Calculated properties

| Formula | Case | Theory | Remark | Result |
|---|---|---|---|---|
| C2H5* on W(110) | cell cross-section 1.14 nm^2 | r2SCAN+rVV10//rev-vdW-DF2 | - | mean reaction energy per adsorbate for forming the adlayer from CH4(g) and H2(g), at 0.9 nm⁻² 0.28 eV; mean reaction energy per adsorbate for forming the adlayer from CH4(g) and H2(g), at 2.6 nm⁻² 0.37 eV; mean reaction energy per adsorbate for forming the adlayer from CH4(g) and H2(g), at 3.5 nm⁻² 0.42 eV; mean reaction energy per adsorbate for forming the adlayer from CH4(g) and H2(g), at 5.3 nm⁻² 0.55 eV; mean reaction energy per adsorbate for forming the adlayer from CH4(g) and H2(g), at 6.1 nm⁻² 0.75 eV; mean reaction energy per adsorbate for forming the adlayer from CH4(g) and H2(g), at 7.9 nm⁻² 1.08 eV |
| CN/θ-CuAl2(001), Al-terminated surface | cell cross-section 1.46 nm^2 | RPBE//rev-vdW-DF2 | not checked against measurements; the surface itself rearranges; at best metastable in rev-vdW-DF2; may be far too high, as forms that rebuild the surface were set aside | Ē_f per adsorbate (θ = 10.9 nm⁻², zero of energy: CH4(g), NH3(g), H2(g)) 3.14 eV; Ē_f per adsorbate (θ = 12.3 nm⁻², zero of energy: CH4(g), NH3(g), H2(g)) 3.26 eV |